Calculations on Cd(C4H3O2N2)Cl·H2O (space group P2_1/c, no. 14) with r2SCAN+rVV10 yield a density of 2.61 g/cm³, an energy above the convex hull of competing phases of 164 meV per atom and an E_coh of 4.58 eV atom⁻¹.